DFT results

Pb3CGe2 (space group I-4m2, No. 119) by PET-OMAD-S (machine-learned potential) => shear modulus (Hill average) 18.36 GPa, Young's modulus (Hill average) 48.87 GPa, elastic constant C11 73.82 GPa, elastic constant C12 30.32 GPa, elastic constant C13 40.15 GPa, elastic constant C33 65.12 GPa
Cu2In5 (space group I4/mmm), at 8 GPa by DFT (PBE) => density of states within about 0.2 eV of the Fermi level 0.407 states/eV per atom
RbGeBrI2 (space group Cm, No. 8), under uniaxial strain of +3.6% in the [001] direction by DFT (PBE) => hole mass (harmonic mean over directions) 0.394 m_e, uniaxial stress, positive in tension 0.313 GPa
AlB7N8 (space group Cmm2, No. 35), under uniaxial strain of -1.5% in the [100] direction by PBE+D2 => calculated band gap 4.02 eV
monoclinic Na2CO3, under uniaxial strain of +2% in the [001] direction by DFT (PBEsol) => electron effective mass 0.61 electron masses
In5As2Sb3 (space group R3m) by DFT (PBE) => density 5.366 g/cm³, mean distance to the nearest neighbour 2.765 Å, lattice constant a 4.572 Å, lattice constant c 55.85 Å, mean distance from the In site to its 4 nearest neighbours 2.799 Å
VOSe (space group Pmn21) by DFT (PBEsol) => density of states within about 0.2 eV of the Fermi level 0.556 states/eV per atom, spin polarisation near the Fermi level 65.62 %, largest spin moment on one atom 1.243 μB
Si5CGe4 (space group R3m, No. 160) by DFT (PBEsol) => volume 19.0 Å³ per atom
intermetallic Fe5Pt3Ni4 (space group Pm, No. 6) by DFT (PBEsol) => volume 12.1 Å³ per atom
CsCl-type WTa by DFT (PBE) => density 17.76 g/cm³, mean distance to the nearest neighbour 2.809 Å, lattice constant a 3.243 Å, mean distance from the Ta site to its 8 nearest neighbours 2.809 Å
FeIr2Sn3 (space group Cmmm), on the lattice of FeCo2Sn3 by DFT (r2SCAN) => magnetic moment 0.30 μB per atom
MoTiS2Se2 (space group Pm, No. 6) by DFT (r2SCAN) => density of states within about 0.2 eV of the Fermi level 0.536 states/eV per atom
LaLuAl2O6 (lanthanum lutetium aluminum oxide) (space group R32, No. 155) by DFT (PBE) => hole mass (harmonic mean over directions) 0.945 m_e
intermetallic PdNi (space group P-3m1, No. 164) by vdW-DF2 => density of states within about 0.2 eV of the Fermi level 1.928 states/eV per atom, mean Fermi velocity 1.946 10⁵ m/s, spin polarisation near the Fermi level -76.42 %, largest spin moment on one atom 0.782 μB
8H-ZnS by DFT (PBE) => hole mass (harmonic mean over directions) 0.404 m_e; vs expt.: ZnS (phase not stated): hole mass = 0.58 m_e
fcc Co, under uniaxial strain of +1.5% in the [111] direction by DFT (PBE) => magnetic moment 1.67 μB per atom; vs expt.: unstrained Co (fcc, Fm-3m): saturation moment per atom = 1.7 μB (bulk phase value)